{"formula": "InPSe2S2", "sg": "C2", "xc": "r²SCAN + spin-orbit coupling", "valence spin splitting [meV]": 0.00, "valence spin splitting coefficient α [eV Å]": 0.11, "conduction spin splitting [meV]": 7, "conduction spin splitting coefficient α [eV Å]": 0.12}
{"formula": "C11H14O3S2", "sg": "P2_1", "xc": "r²SCAN+rVV10", "bulk over shear modulus": 3.07, "longitudinal sound speed [km/s]": 3.35, "transverse sound speed [km/s]": 1.60, "mean sound speed [km/s]": 1.79, "Debye temperature [K]": 250, "minimum lattice thermal conductivity [W/(m K)]": 0.80}
{"formula": "CuInAl4Se8", "sg": "C2", "xc": "r2SCAN", "bulk over shear modulus": 1.71, "longitudinal sound speed [km/s]": 4.13, "transverse sound speed [km/s]": 2.37, "mean sound speed [km/s]": 2.63, "Debye temperature [K]": 269, "minimum lattice thermal conductivity [W/(m K)]": 0.58}
{"formula": "C4H12Cu2F4N2O4", "sg": "C2/c", "xc": "r²SCAN+rVV10", "energy of formation [eV per atom]": -0.86}
{"formula": "CsRbWS4", "sg": "P2_1/m", "xc": "r²SCAN+rVV10", "field gradient Vzz (Cs) [×10²¹ V/m²]": 2.36, "field gradient's asymmetry (Cs)": 0.80, "quadrupole coupling size (Cs) [MHz]": 0.195, "highest NQR line (Cs) [MHz]": 0.039, "field gradient Vzz (Rb) [×10²¹ V/m²]": -2.82, "field gradient's asymmetry (Rb)": 0.96}
{"formula": "NaCu6InO8", "sg": "Pm-3", "xc": "HSE06", "computed least direct gap [eV]": 2.78}
{"formula": "Ba6Bi6O17", "sg": "Immm", "xc": "r2SCAN", "electrons per atom (filled shells, Ba 5p)": 5.9, "band centre from the Fermi level (filled shells, Ba 5p) [eV]": -13.05, "electrons per atom (filled shells, Bi 6s)": 1.4, "band centre from the Fermi level (filled shells, Bi 6s) [eV]": -9.15, "electrons per atom (filled shells, Bi 6p)": 1.3, "band centre from the Fermi level (filled shells, Bi 6p) [eV]": -5.09}
{"formula": "PbPdIrO6", "sg": "P-31c", "xc": "HSE06", "computed least direct gap [eV]": 0.71}
{"formula": "(PH4)(HI2)", "sg": "Cm", "xc": "r²SCAN + spin-orbit coupling", "r2SCAN gap with the coupling [eV]": 3.86}
{"formula": "Y3Te4", "sg": "I4/mmm", "xc": "r²SCAN+rVV10", "electrons per atom (filled shells, Y 4d)": 2.0, "electrons per atom (filled shells, Te 5s)": 1.7, "band centre from the Fermi level (filled shells, Te 5s) [eV]": -11.97, "electrons per atom (filled shells, Te 5p)": 4.6, "band centre from the Fermi level (filled shells, Te 5p) [eV]": -3.58}
{"formula": "Sr2MgNi3Sn4", "sg": "P-4m2", "xc": "r2SCAN", "states at Fermi level with spin-orbit coupling [per eV per atom]": 0.51}
{"formula": "CaCu2O4", "sg": "I4_1/amd", "xc": "HSE06", "computed least direct gap [eV]": 3.09, "computed band gap with spin-orbit coupling [eV]": 2.65}